Calculated properties

HSE06 run on Ca3SeC3 (space group P-6m2), (11-20) surface, 8.1 Å film finished: conduction band minimum below the vacuum level = 1.98 eV